DFT results

At the PBEsol level, a (10-10)-oriented surface of AgSc6Te2 in P-62m (6.7 Å thick film) shows an electron work function of 3.38 eV.